DFT results

PBE predicts that W2CsN6 (Fd-3m) (at 7.5 GPa) has a density of states N(E) averaged over approximately E_F ± 0.4 eV of 0.947 states/eV per atom.